compound, space group, system, functional, remark, result
"hydroxylated m-HfO2(-111) termination (per nm²: 2.3 terminal OH, 2.3 μ-OH, 2.3 H2O)", -, "N atom (bonded to 2 C and Hf; N-C 1.44 to 1.46 Å, N-Hf 2.04 Å) of intact adsorbed Hf(NMe2)4, at a coverage of 0.76/nm²", HSE06 ΔSCF on r2SCAN+rVV10 geometries, "its lab check passed, but had no case like this; at best metastable, as a reacted form is lower; a bond of the surface opens", "EB(N 1s) (adsorbate-free surface E_vac = 0, calibrated to one experimental line) 402.42 eV"
reaction Mo(CH2CHCH2)Cp(CO)2* + O* → MoCp(CO)2* + CH2CH(CH2)O* on Mo(111), -, -, RPBE//rev-vdW-DF2, this method puts whole depositions too far uphill, reaction energy at infinite separation of the adsorbed species 0.53 eV
interstitial O near the interface of a-SiO2 on a-InGaZnO4 (interface model 2), -, "5.2 Å from interface 2 in a-InGaZnO4, bonded to 1 O for q = +2 and to 1 Si + 2 Zn for q = -2", DFT-HSE06, one site in one model; its depth differs with its charge; this method missed its lab check, "a_iso (17O, atom with the most spin, q = +1) -46.5 MHz"
TiSi, Pnma, "antisite mixing between the sublattices, long-range order parameter S = 0.75 (S = 1 fully ordered, S = 0 fully random), ferromagnetic starting moments", r2SCAN on PBEsol geometries, "the lattice partly rebuilt itself on relaxing; a cell changed shape, which a film might not allow; this functional tends to overestimate metals' moments; relaxed without spin", Fermi-level DOS per atom 0.54 states/(eV atom); excess energy per atom over the defect-free crystal 0.303 eV/atom
"HfCp(NMe2)3 adsorbed on Si(100)-(2×1), with one NH2 and one H on each dimer, and every NH2 on the same side of the row", -, "coverage 0.85 per nm², intact", ωB97M-V//r2SCAN+rVV10, not checked against measurements, "adsorption energy, defined as E(adsorbate/surface) − E(surface) − E(free adsorbate) -0.87 eV"
the aqueous cleavage of the Si-H bond of Si-H on the dimer of a nine-atom cage cut from Si(100) and capped with H (a cluster model of silicon) by F⁻, -, "3 further explicit waters, etchant at 1 mol/L, associative path", ωB97M-V/C-PCM//B3LYP-D4, this method missed its lab check; the change with temperature is unreliable, "log10 k (Eyring, per bond, k in s⁻¹, 80 °C, 1 M etchant) -9.0"
"tetragonal (P42/nmc) ZrO2 with Sc on 6.25% of the cation sites, compensating vacancies on 1.56% of the O sites and uncompensated vacancies on 3.12% of the O sites", -, "stress-free, one quasi-random Zr30Sc2O61 cell", DFT-PBEsol, the same calculation in r2SCAN+rVV10 missed its lab check, E − E_Pca2_1 1.4 meV per formula unit
amorphous indium zinc oxide (In:Zn = 1:1 in atomic ratio) with interstitial oxygen, -, "at a site where it rests at charge 0 as a peroxide ion, with O bonded to In at 2.19 Å, In at 2.23 Å, In at 2.30 Å, and O bonded to Zn at 1.99 Å, In at 2.27 Å", DD-PBE0, "a learned potential made the glass; not checked against measurements, and a related check on crystals missed; a single hole may be bound too weakly; one site in one model; includes a lasting rearrangement of the glass", effective Hubbard correlation energy U of the defect -0.98 eV